Simulation summary

| crystal | theory | result |
|---|---|---|
| body-centered tetragonal In(101)/cubic RuAl(110), coincidence cell 3 | r2SCAN+rVV10 | interface separation energy 2.65 J/m^2; shortest distance across the interface 2.70 Å; contact potential difference -0.920 eV |
| bilayer with PtSSe on top of Mo0.75W0.25Se2 | HSE06 with r2SCAN's spin-orbit shift | calculated bandgap of Mo0.75W0.25Se2 1.78 eV; calculated bandgap of PtSSe 2.11 eV |